DFT results

GGA-PBE gives SiGe in R3̄m ([112̄0] axis strained uniaxially by +2%) a cell volume per atom of 22.4 Å3/atom.
GGA-PBE predicts that MgZnGe₂O₆ in R3 has a cell volume per atom of 9.9 Å3/atom.